Relaxed structures from a DFT study of SiH3(NMe2) adsorbed on β-Si3N4(10-10) with 4.5 NH2 and 4.5 NH per nm²

They can include metastable forms and reference structures, such as a clean host or a free molecule. Learned potentials proposed many of the starting structures, and made any amorphous part.

A slab (C2H39N55Si37), relaxed in r2SCAN+rVV10 with the first 48 atoms held:
133
Lattice="11.5584 0 0 -1.5723 11.451 0 0 0 30" pbc="T T F"
H 10.957 0.417 5
H 8.768 2.325 5
H 6.58 4.234 5
H 4.391 6.143 5
H 2.203 8.051 5
H 0.014 9.96 5
H 4.838 0.961 6.159
H 2.649 2.869 6.159
H 0.461 4.778 6.159
H 9.831 6.686 6.159
H 7.642 8.595 6.159
H 5.454 10.504 6.159
Si 10.872 0.317 6.477
Si 8.683 2.225 6.477
Si 6.495 4.134 6.477
Si 4.306 6.042 6.477
Si 2.118 7.951 6.477
Si -0.071 9.859 6.477
N 5.232 0.477 6.955
N 9.247 0.663 6.975
N 3.044 2.386 6.955
N 7.058 2.571 6.975
N 0.855 4.294 6.955
N 4.87 4.48 6.975
N 10.225 6.203 6.955
N 2.681 6.388 6.975
N 8.037 8.111 6.955
N 0.493 8.297 6.975
N 5.848 10.02 6.955
N 9.863 10.205 6.975
N 0.355 1.511 7.179
N 9.725 3.42 7.179
N 7.536 5.328 7.179
N 5.348 7.237 7.179
N 3.159 9.145 7.179
N 0.971 11.054 7.179
Si 1.998 1.187 7.629
Si -0.191 3.095 7.629
Si 9.18 5.003 7.629
Si 6.991 6.912 7.629
Si 4.803 8.82 7.629
Si 2.614 10.729 7.629
Si 6.138 1.516 7.997
Si 3.95 3.425 7.997
Si 1.761 5.333 7.997
Si -0.427 7.242 7.997
Si 8.943 9.15 7.997
Si 6.754 11.059 7.997
N 7.251 0.6 8.945
N 5.062 2.508 8.946
N 2.874 4.417 8.946
N 0.685 6.326 8.946
N 10.056 8.234 8.947
N 7.867 10.143 8.945
N 2.122 1.268 9.356
N -0.065 3.176 9.359
N 9.306 5.083 9.359
N 7.119 6.992 9.358
N 4.932 8.902 9.356
N 2.74 10.81 9.355
Si 3.237 0.341 10.304
Si 1.05 2.251 10.309
Si 10.42 4.159 10.31
Si 8.232 6.068 10.31
Si 6.044 7.978 10.308
Si 3.854 9.884 10.304
Si 7.366 0.72 10.672
Si 5.178 2.628 10.673
Si 2.99 4.539 10.674
Si 0.803 6.449 10.674
Si 10.173 8.356 10.675
Si 7.983 10.264 10.673
N 6.813 2.296 11.148
N 2.435 6.112 11.149
N 8.999 0.387 11.15
N 4.622 4.202 11.155
N 0.246 8.02 11.16
N 9.615 9.93 11.15
N 4.132 1.417 11.3
N 1.948 3.325 11.31
N -0.236 5.232 11.31
N 9.134 7.14 11.31
N 6.946 9.048 11.308
N 4.753 10.958 11.299
N 0.155 1.208 11.366
N 9.525 3.115 11.369
N 7.336 5.024 11.368
N 5.149 6.932 11.361
N 2.959 8.839 11.353
N 0.769 10.75 11.358
Si 10.085 1.54 11.842
Si 7.897 3.45 11.845
Si 5.707 5.361 11.84
Si 3.521 7.27 11.842
Si 1.335 9.181 11.844
Si -0.856 11.085 11.843
H 4.475 0.982 12.147
H 2.342 2.858 12.118
H 0.155 4.768 12.12
H 9.525 6.676 12.121
H 7.332 8.588 12.124
H 5.097 10.522 12.144
N 10.04 1.289 13.553
N 7.834 3.209 13.563
N 5.663 5.121 13.556
N 3.477 7.027 13.554
N 1.33 8.968 13.559
N -0.896 10.835 13.555
H 6.961 3.582 13.935
H 4.743 5.331 13.933
H 2.581 7.328 13.934
H 9.761 11.095 13.945
H 9.126 1.473 13.951
H 5.343 1.748 13.959
H 4.201 7.539 14.045
H 0.424 9.198 13.957
H 2.033 9.556 14.005
H 7.213 0.117 14.083
H 10.727 1.825 14.071
H 8.6 3.643 14.064
H 6.335 5.691 14.058
H -0.175 11.339 14.058
Si 6.117 0.808 14.799
H 3.362 0.898 15.35
N 3.422 11.032 15.315
H 4.883 9.544 15.535
C 3.754 0.049 15.916
H 1.429 10.704 15.907
H 6.699 1.559 15.953
H 3.245 9.049 15.994
C 3.962 9.878 16.017
H 3.881 0.369 16.962
H 4.189 10.09 17.074

A slab (C2H39N55Si37), relaxed in r2SCAN+rVV10 with the first 48 atoms held:
133
Lattice="11.5584 0 0 -1.5723 11.451 0 0 0 30" pbc="T T F"
H 10.957 0.417 5
H 8.768 2.325 5
H 6.58 4.234 5
H 4.391 6.143 5
H 2.203 8.051 5
H 0.014 9.96 5
H 4.838 0.961 6.159
H 2.649 2.869 6.159
H 0.461 4.778 6.159
H 9.831 6.686 6.159
H 7.642 8.595 6.159
H 5.454 10.504 6.159
Si 10.872 0.317 6.477
Si 8.683 2.225 6.477
Si 6.495 4.134 6.477
Si 4.306 6.042 6.477
Si 2.118 7.951 6.477
Si -0.071 9.859 6.477
N 5.232 0.477 6.955
N 9.247 0.663 6.975
N 3.044 2.386 6.955
N 7.058 2.571 6.975
N 0.855 4.294 6.955
N 4.87 4.48 6.975
N 10.225 6.203 6.955
N 2.681 6.388 6.975
N 8.037 8.111 6.955
N 0.493 8.297 6.975
N 5.848 10.02 6.955
N 9.863 10.205 6.975
N 0.355 1.511 7.179
N 9.725 3.42 7.179
N 7.536 5.328 7.179
N 5.348 7.237 7.179
N 3.159 9.145 7.179
N 0.971 11.054 7.179
Si 1.998 1.187 7.629
Si -0.191 3.095 7.629
Si 9.18 5.003 7.629
Si 6.991 6.912 7.629
Si 4.803 8.82 7.629
Si 2.614 10.729 7.629
Si 6.138 1.516 7.997
Si 3.95 3.425 7.997
Si 1.761 5.333 7.997
Si -0.427 7.242 7.997
Si 8.943 9.15 7.997
Si 6.754 11.059 7.997
N 7.25 0.599 8.945
N 5.062 2.509 8.946
N 2.874 4.417 8.947
N 0.685 6.325 8.946
N 10.056 8.234 8.945
N 7.868 10.144 8.944
N 2.124 1.265 9.359
N -0.064 3.173 9.358
N 9.308 5.083 9.357
N 7.118 6.992 9.356
N 4.928 8.902 9.357
N 2.74 10.809 9.359
Si 3.238 0.342 10.311
Si 1.05 2.249 10.311
Si 10.42 4.157 10.309
Si 8.231 6.065 10.305
Si 6.041 7.975 10.305
Si 3.854 9.885 10.309
Si 7.366 0.722 10.672
Si 5.179 2.633 10.674
Si 2.992 4.539 10.675
Si 0.802 6.446 10.673
Si 10.171 8.354 10.671
Si 7.982 10.264 10.67
N 8.999 0.387 11.148
N 6.812 2.295 11.147
N 4.625 4.206 11.158
N 2.433 6.112 11.152
N 0.244 8.02 11.151
N 9.613 9.927 11.152
N 4.142 1.415 11.309
N 1.953 3.323 11.309
N -0.238 5.232 11.305
N 9.127 7.142 11.304
N 6.941 9.05 11.304
N 4.757 10.956 11.31
N 0.156 1.206 11.37
N 9.527 3.115 11.368
N 7.338 5.02 11.357
N 5.147 6.933 11.359
N 2.959 8.841 11.367
N 0.771 10.749 11.37
Si 10.084 1.541 11.846
Si 7.897 3.449 11.844
Si 5.715 5.364 11.85
Si 3.521 7.267 11.842
Si 1.331 9.174 11.845
Si -0.858 11.082 11.846
H 4.531 0.953 12.122
H 2.335 2.866 12.127
H 0.125 4.787 12.138
H 9.5 6.683 12.126
H 7.344 8.569 12.098
H 5.156 10.487 12.114
N 10.033 1.285 13.558
N 7.845 3.188 13.553
N 5.717 5.146 13.56
N 3.482 7.015 13.555
N 1.284 8.917 13.556
N -0.916 10.821 13.558
H 9.121 1.534 13.933
H 6.932 3.428 13.93
H 2.572 7.251 13.941
H 8.613 8.486 13.868
H 0.374 9.146 13.944
H 9.739 11.095 13.936
H 4.842 5.428 13.991
H 6.495 5.612 14.018
H 10.488 6.691 13.954
H 10.731 1.815 14.067
H 8.536 3.723 14.068
H 4.182 7.549 14.059
H 1.986 9.436 14.07
H -0.199 11.32 14.072
H 6.9 8.28 14.288
C 7.924 8.241 14.68
N 8.205 6.91 15.201
Si 9.852 6.394 15.258
H 8.017 9.023 15.448
H 9.857 4.932 15.53
H 6.294 6.641 16.033
C 7.347 6.568 16.326
H -0.896 7.048 16.33
H 7.533 5.542 16.648
H 7.496 7.235 17.189

A slab (C2H39N55Si37), relaxed in r2SCAN+rVV10 with the first 48 atoms held:
133
Lattice="11.5584 0 0 -1.5723 11.451 0 0 0 30" pbc="T T F"
H 10.957 0.417 5
H 8.768 2.325 5
H 6.58 4.234 5
H 4.391 6.143 5
H 2.203 8.051 5
H 0.014 9.96 5
H 4.838 0.961 6.159
H 2.649 2.869 6.159
H 0.461 4.778 6.159
H 9.831 6.686 6.159
H 7.642 8.595 6.159
H 5.454 10.504 6.159
Si 10.872 0.317 6.477
Si 8.683 2.225 6.477
Si 6.495 4.134 6.477
Si 4.306 6.042 6.477
Si 2.118 7.951 6.477
Si -0.071 9.859 6.477
N 5.232 0.477 6.955
N 9.247 0.663 6.975
N 3.044 2.386 6.955
N 7.058 2.571 6.975
N 0.855 4.294 6.955
N 4.87 4.48 6.975
N 10.225 6.203 6.955
N 2.681 6.388 6.975
N 8.037 8.111 6.955
N 0.493 8.297 6.975
N 5.848 10.02 6.955
N 9.863 10.205 6.975
N 0.355 1.511 7.179
N 9.725 3.42 7.179
N 7.536 5.328 7.179
N 5.348 7.237 7.179
N 3.159 9.145 7.179
N 0.971 11.054 7.179
Si 1.998 1.187 7.629
Si -0.191 3.095 7.629
Si 9.18 5.003 7.629
Si 6.991 6.912 7.629
Si 4.803 8.82 7.629
Si 2.614 10.729 7.629
Si 6.138 1.516 7.997
Si 3.95 3.425 7.997
Si 1.761 5.333 7.997
Si -0.427 7.242 7.997
Si 8.943 9.15 7.997
Si 6.754 11.059 7.997
N 7.251 0.6 8.945
N 5.062 2.508 8.946
N 2.874 4.417 8.946
N 0.685 6.326 8.946
N 10.056 8.234 8.947
N 7.867 10.142 8.945
N 2.122 1.268 9.356
N -0.065 3.176 9.359
N 9.306 5.083 9.359
N 7.12 6.992 9.358
N 4.932 8.902 9.356
N 2.74 10.81 9.354
Si 3.237 0.341 10.304
Si 1.05 2.251 10.309
Si 10.42 4.159 10.31
Si 8.232 6.067 10.31
Si 6.044 7.977 10.308
Si 3.854 9.884 10.304
Si 7.366 0.72 10.672
Si 5.178 2.628 10.673
Si 2.989 4.538 10.674
Si 0.802 6.448 10.674
Si 10.173 8.356 10.675
Si 7.983 10.263 10.673
N 6.812 2.296 11.148
N 2.435 6.112 11.149
N 8.998 0.386 11.15
N 4.622 4.201 11.155
N 0.246 8.02 11.16
N 9.615 9.93 11.15
N 4.132 1.417 11.3
N 1.948 3.325 11.311
N -0.237 5.232 11.31
N 9.134 7.139 11.31
N 6.946 9.048 11.309
N 4.753 10.957 11.299
N 0.154 1.208 11.366
N 9.525 3.115 11.369
N 7.336 5.024 11.367
N 5.148 6.932 11.36
N 2.958 8.838 11.352
N 0.769 10.75 11.357
Si 10.084 1.54 11.841
Si 7.896 3.45 11.845
Si 5.707 5.361 11.84
Si 3.52 7.27 11.841
Si 1.335 9.181 11.844
Si -0.856 11.084 11.843
H 4.475 0.981 12.147
H 2.343 2.857 12.117
H 0.156 4.768 12.119
H 9.525 6.675 12.12
H 7.333 8.587 12.122
H 5.098 10.521 12.143
N 10.04 1.288 13.553
N 7.832 3.208 13.563
N 5.663 5.12 13.556
N 3.477 7.028 13.554
N 1.33 8.969 13.559
N -0.896 10.834 13.555
H 6.959 3.582 13.933
H 4.743 5.332 13.934
H 2.581 7.328 13.933
H 9.76 11.093 13.945
H 9.126 1.472 13.951
H 5.334 1.75 13.959
H 4.201 7.541 14.045
H 0.425 9.198 13.957
H 2.033 9.556 14.005
H 7.206 0.123 14.085
H 10.727 1.823 14.071
H 8.598 3.642 14.065
H 6.337 5.69 14.058
H -0.176 11.339 14.059
Si 6.109 0.813 14.8
N 3.418 11.035 15.318
H 3.352 0.893 15.358
H 4.886 9.552 15.532
C 3.751 0.048 15.924
H 1.429 10.699 15.919
H 6.689 1.567 15.953
H 3.251 9.05 15.995
C 3.965 9.882 16.018
H 3.882 0.369 16.969
H 4.193 10.094 17.074
